Calculated properties

Compound & Space group & Case & lab value & Method & Remark & Result \\
\hline
CoNiAs & Pnma & (010) surface, 3.5 Å film & - & r2SCAN+rVV10 & - & magnetic moment 0.6 μB per atom \\
Fe$_{6}$CoSi & P4/mmm, No. 123 & neutral iron-on-cobalt antisite, 32-atom supercell, referenced to the pure elements & - & r2SCAN & - & formation energy 0.3 eV \\
PtPdTe$_{3}$S & P3m1, No. 156 & 2D form, 1-layer slab & - & HSE06+D3(BJ) & doubtful: it includes the strain energy of another functional's geometry & formation energy -0.2 eV per atom \\
BaPdO3 & C2/m & (010) surface, 11.3 Å film & - & HSE06 & - & ionization energy 6.0 eV \\
NbVO5 & Pnma & Ge substituting for O (site 3 of 4), 1 in 20 & - & HSE06 & doubtful: differences from other cells or methods may come from unequal k-meshes, smearings or other settings & largest spin moment on one atom 1.514 μB \\
Sr$_{2}$AlGeAs & P2$_{1}$/m, No. 11 & - & - & AM05 & doubtful: it includes the strain energy of another functional's geometry & formation energy -0.6 eV per atom \\
BiCo$_{2}$F$_{9}$ & P321, No. 150 & - & - & r2SCAN+rVV10 & not the ground state & largest spin moment on one atom 3.194 μB \\
Sb$_{4}$Se$_{3}$ & R-3m, No. 166 & neutral hydrogen interstitial, 28-atom host supercell & - & r2SCAN+D3(BJ) & - & largest shift of a host atom 0.792 Å \\
LaFeSi3 & I4mm & (100) surface, 8.3 Å film & - & LDA & - & density of states within about 0.2 eV of the Fermi level 0.657 states/eV per atom \\
CoNi5 & P4/mmm & - & - & PET-OMat-S (machine-learned potential) & - & bulk modulus 201 GPa \\
Mn3Al3Si2Ge & Fmm2 & - & - & TPSSh & doubtful: it includes the strain energy of another functional's geometry & energy of mixing from MnAlSi and MnAlGe in the I4mm structure 8.281 meV/atom \\
NaTl2MnCl6 & I4/m & neutral Tl interstitial, 30-atom cell, from the pure elements & - & HSE06 & doubtful: it includes the strain energy of another functional's geometry & formation energy -0.4 eV \\
Hf$_{5}$MoSi$_{4}$ & P4/m, No. 83 & - & - & PBEsol & - & density of states within about 0.4 eV of the Fermi level 0.463 states/eV per atom \\
Ni2CuAl & R-3m & - & - & EAM (force field) & - & shear modulus (Hill average) 38.21 GPa; Young's modulus (Hill average) 98.24 GPa; elastic constant C11 142.4 GPa; elastic constant C12 49.63 GPa; elastic constant C13 32.60 GPa; elastic constant C33 173.1 GPa \\
Cu2MnSiSe4 & I-42m & neutral Li interstitial, 32-atom cell, from the pure elements & - & r2SCAN & - & formation energy 0.0 eV \\
TaNb$_{4}$Mo$_{5}$ & P4/mmm, No. 123 & neutral tantalum-on-molybdenum antisite (site 3 of 3), 40-atom supercell, referenced to the pure elements & - & BEEF-vdW & doubtful: it includes the strain energy of another functional's geometry & formation energy 0.3 eV \\
Si$_{2}$Sb$_{2}$Te$_{3}$S$_{3}$ & P1, No. 1 & - & - & HSE06+D3(BJ) & - & onset of strong absorption (10 per μm) 1.967 eV; reflectance at 589 nm 42.00 %; refractive index at 589 nm 4.529; refractive index at 193 nm 1.615; extinction coefficient at 193 nm 1.764 \\
In$_{8}$P$_{7}$As & Amm2, No. 38 & neutral indium vacancy (site 2 of 6), 32-atom host supercell & - & LDA & doubtful & net spin moment of the cell 0.000 μB; largest spin moment on one atom 0.000 μB \\
NaCuClI & P3m1, No. 156 & neutral sodium interstitial, 36-atom supercell, referenced to the pure elements & - & r2SCAN & doubtful: it includes the strain energy of another functional's geometry & formation energy 0.5 eV \\
Ba$_{5}$AuAg$_{4}$ & P4/mmm, No. 123 & - & - & r2SCAN+SOC & - & density of states within about 0.4 eV of the Fermi level 0.789 states/eV per atom \\
(1 1 0)-oriented Nb$_{3}$Rh surface & Fm-3m, No. 225 & 4.5 Å thick film & - & r2SCAN & - & work function 4.3 eV \\
Fe$_{2}$Co$_{2}$Ge & R-3m, No. 166 & - & - & MACE-MPA-0 (machine-learned potential) & - & lowest optical phonon at the zone centre (negative if imaginary) 173.2 cm⁻¹ \\
Al$_{5}$P$_{4}$Sb & I-4, No. 82 & tin on the phosphorus site, 1 in every 16 substituted & - & r2SCAN+D3(BJ) & - & computed widest gap near the Fermi level 0.758 eV; computed gap between filled and empty levels 0.351 eV \\
Hg$_{2}$Mo$_{2}$O$_{7}$ & P-1, No. 2 & - & - & HSE06 & - & computed widest gap near the Fermi level 3.404 eV; computed gap between filled and empty levels 3.404 eV \\
InGa$_{5}$AlAs$_{7}$ & R3m, No. 160 & neutral arsenic vacancy (site 1 of 7), 42-atom supercell, referenced to the pure elements & - & PBEsol & doubtful: the cells may differ in a second way, such as a distortion that only some of them made, so their differences needn't come from the stated change & formation energy 3.1 eV \\
Cs$_{2}$HOCl & P2$_{1}$/m, No. 11 & - & - & TASK & - & electron effective mass 0.46 electron masses \\
(0001)-oriented Au$_{2}$CuZn$_{4}$ surface & R-3m, No. 166 & 13.6 Å thick film & - & r2SCAN+SOC & - & computed band gap 0.0 eV \\
B-Nb$_{2}$O$_{5}$ & C2/c, No. 15 & lutetium on the niobium site, 1 in every 8 substituted & undoped Nb2O5 (orthorhombic, Pbam): band gap = 3.5 eV & DD-r2SCANH & doubtful & computed widest gap near the Fermi level 1.779 eV \\
chalcopyrite CuGaS$_{2}$ & - & selenium on the gallium site, 10% Se doping & - & r2SCAN & - & net spin moment of the cell 1 μB; largest spin moment on one atom 0.194 μB \\
Pt$_{2}$Pd$_{6}$AsP & Cm, No. 8 & - & - & vdW-DF & - & density of states within about 0.4 eV of the Fermi level 0.486 states/eV per atom \\
CuAl2-type FeGe$_{2}$ & - & - & ordered moment = 1 μB (for Fe, 4.2 K, approximate) & HSE06 & - & density of states within about 0.4 eV of the Fermi level 0.223 states/eV per atom; spin polarisation near the Fermi level 31.46 %; largest spin moment on one atom 2.543 μB \\
(0 1 0)-oriented Co$_{2}$PtNi$_{4}$ surface & Imm2, No. 44 & 5.2 Å thick film & - & PBEsol & - & work function 5.0 eV \\